Calculated properties

| Formula | Symmetry | System | Functional | LDA decomposition energy (compound minus competing-phase mixture) [meV atom⁻¹] |
|---|---|---|---|---|
| Ca1 Cs2 F5 Rb1 | Pmm2, orthorhombic | compare: mixture | LDA against the same mixture | 25 |
| rubidium tetrachloroplatinate (Rb₂PtCl₄) | P4/mmm, tetragonal | compare: mixture | LDA against the same mixture | 28 |
| Ba3 Mo1 O6 | P2₁/c, monoclinic | compare: mixture | LDA against the same mixture | 17 |
| NaCuS | P4/nmm | compare: mixture | LDA against the same mixture | 27 |
| ZrCuSi2 | P4/nmm | compare: mixture | LDA against the same mixture | 20 |
| O1 S2 Sn1 Th1 | P4/nmm, tetragonal | compare: mixture | LDA against the same mixture | 45 |
| C2 V1 W1 | P6₃/mmc, hexagonal | compare: mixture | LDA against the same mixture | 30 |
| Cs1 I5 La2 | I4/mcm, tetragonal | compare: mixture | LDA against the same mixture | 46 |